r2SCAN+SOC predicts that VWAsP in Pmn2₁ (remark: doubtful: it includes the strain energy of another functional's geometry) has a ΔEf of -0.47 eV atom⁻¹.